Calculated properties

Crystal	Case	Functional	Remark	Result
SiClN(CH3)2(a) → N(CH3)2(a) + SiCl(a) at the Si-terminated MoSi2(112) surface, tetragonal polymorph	-	harmonic transition-state theory on optB88-vdW//rev-vdW-DF2	the same calculation in rev-vdW-DF2 missed its lab check on barriers	log10 of the forward rate constant in s⁻¹ (200 °C) 11.0; log10 of the forward rate constant in s⁻¹ (300 °C) 11.3; log10 of the forward rate constant in s⁻¹ (400 °C) 11.6
the reaction HMe-amd* → Me-amd* + H* on Ni/Si-terminated NiSi(111)	HMe-amd: N,N'-dimethylacetamidine, Me-amd: N,N'-dimethylacetamidinate	harmonic transition-state theory on r2SCAN+rVV10//rev-vdW-DF2	the same calculation in rev-vdW-DF2 missed its lab check on barriers	log10 of the forward rate constant in s⁻¹ (200 °C) 7.3; log10 of the forward rate constant in s⁻¹ (300 °C) 8.4; log10 of the forward rate constant in s⁻¹ (400 °C) 9.2; log10 of the backward rate constant in s⁻¹ (300 °C, per site at unit coverages) 3.8; log10 of the reaction probability per collision from the gas (300 °C) 0.0
reaction Rh(MeCp)(chd)* + O* → Rh(chd)* + cyclo[C(CH3)(O)CHCHCHCH]* on Rh(211)	chd: 1,3-cyclohexadiene	harmonic transition-state theory on rev-vdW-DF2	this method missed its lab check on barriers; the barrier may be too low, as DFT didn't follow the whole path; only an estimate, as no saddle converged	log10 of the forward rate constant in s⁻¹ (200 °C, per site at unit coverages) 0.3; log10 of the forward rate constant in s⁻¹ (300 °C, per site at unit coverages) 2.5; log10 of the forward rate constant in s⁻¹ (400 °C, per site at unit coverages) 4.1; log10 of the backward rate constant in s⁻¹ (300 °C, per site at unit coverages) -5.9
the reaction SiH3F* → SiH2F* + H* on Si-terminated Mo3Si(110)	-	harmonic transition-state theory on r2SCAN+rVV10//rev-vdW-DF2	the same calculation in rev-vdW-DF2 missed its lab check on barriers; no saddle was found on the path	log10 of the forward rate constant in s⁻¹ (200 °C) 9.1; log10 of the forward rate constant in s⁻¹ (300 °C) 9.8; log10 of the forward rate constant in s⁻¹ (400 °C) 10.4; log10 of the reaction probability per collision from the gas (300 °C) 0.0
CH3CH2CH* → CH3CH2C* + H* on the Si-terminated TaSi2(10-12) surface	-	harmonic transition-state theory on optB88-vdW//rev-vdW-DF2	the same calculation in rev-vdW-DF2 missed its lab check on barriers	log10 of the forward rate constant in s⁻¹ (200 °C) 9.1; log10 of the forward rate constant in s⁻¹ (300 °C) 9.9; log10 of the forward rate constant in s⁻¹ (400 °C) 10.4; log10 of the backward rate constant in s⁻¹ (300 °C, per site at unit coverages) 6.9
splitting of cyclo[CH2CH2CHCHCH] into cyclopentadiene and atomic hydrogen on molybdenum (110) (all species adsorbed)	-	harmonic transition-state theory on r2SCAN+rVV10//rev-vdW-DF2	the same calculation in rev-vdW-DF2 missed its lab check on barriers	log10 of the forward rate constant in s⁻¹ (200 °C) 12.1; log10 of the forward rate constant in s⁻¹ (300 °C) 12.2; log10 of the forward rate constant in s⁻¹ (400 °C) 12.3; log10 of the backward rate constant in s⁻¹ (300 °C, per site at unit coverages) 5.6
dissociation of adsorbed CH3CH into adsorbed CH3 and CH on the Al-terminated Al3Ta(110) surface	-	harmonic transition-state theory on RPBE//rev-vdW-DF2	-	log10 of the forward rate constant in s⁻¹ (200 °C) -3.1; log10 of the forward rate constant in s⁻¹ (300 °C) -0.2; log10 of the forward rate constant in s⁻¹ (400 °C) 1.8; log10 of the backward rate constant in s⁻¹ (300 °C, per site at unit coverages) 0.5
CH3NCCH2* → CH3N* + CH2C* step on ruthenium/silicon-terminated CsCl-type RuSi(110)	-	harmonic transition-state theory on rev-vdW-DF2	this method missed its lab check on barriers	log10 of the forward rate constant in s⁻¹ (200 °C) 4.2; log10 of the forward rate constant in s⁻¹ (300 °C) 5.9; log10 of the forward rate constant in s⁻¹ (400 °C) 7.1; log10 of the backward rate constant in s⁻¹ (300 °C, per site at unit coverages) 1.0; log10 of the reaction probability per collision from the gas (300 °C) 0.0
CHCHCH* → C2H2* + CH* reaction on silicon-terminated IrSi(011) (axes b < a < c)	-	harmonic transition-state theory on RPBE//rev-vdW-DF2	-	log10 of the forward rate constant in s⁻¹ (200 °C) -8.0; log10 of the forward rate constant in s⁻¹ (300 °C) -4.4; log10 of the forward rate constant in s⁻¹ (400 °C) -1.8; log10 of the backward rate constant in s⁻¹ (300 °C, per site at unit coverages) 7.5
reaction chain-C6* → CCCCC* + C* on Al/Rh-terminated RhAl(110)	chain-C6: a chain of bare carbon atoms	harmonic transition-state theory on optB88-vdW//rev-vdW-DF2	the same calculation in rev-vdW-DF2 missed its lab check on barriers	log10 of the forward rate constant in s⁻¹ (200 °C) -13.7; log10 of the forward rate constant in s⁻¹ (300 °C) -9.1; log10 of the forward rate constant in s⁻¹ (400 °C) -5.9; log10 of the backward rate constant in s⁻¹ (300 °C, per site at unit coverages) 2.4
SiHCl3* → SiCl3* + H* on the Si/Ti-terminated C54-TiSi2(131) surface (lattice parameters a < b < c)	-	harmonic transition-state theory on r2SCAN+rVV10//rev-vdW-DF2	the same calculation in rev-vdW-DF2 missed its lab check on barriers; further bonds break past the saddle	log10 of the forward rate constant in s⁻¹ (200 °C) 11.1; log10 of the forward rate constant in s⁻¹ (300 °C) 11.5; log10 of the forward rate constant in s⁻¹ (400 °C) 11.8; log10 of the backward rate constant in s⁻¹ (300 °C, per site at unit coverages) 0.7; log10 of the reaction probability per collision from the gas (300 °C) 0.0
surface dissociation step H2(ad) → 2 H(ad) on iridium(111) with a pre-existing iodine coverage of 6.8 atoms per nm²	1.03 nm² cell	harmonic transition-state theory on r2SCAN+rVV10//rev-vdW-DF2	the same calculation in rev-vdW-DF2 missed its lab check on clean surfaces' barriers; an adsorbed state may be short-lived; getting through the layer probably has a higher barrier; no saddle was found on the path	log10 of the forward rate constant in s⁻¹ (200 °C) 9.6; log10 of the forward rate constant in s⁻¹ (300 °C) 9.8; log10 of the forward rate constant in s⁻¹ (400 °C) 9.9